First-principles data

monoclinic BiGaTa$_2$Se$_8$ [P2, monoclinic], 2D form, 2-layer slab by optB88-vdW => valence band maximum below the vacuum level 5.66 eV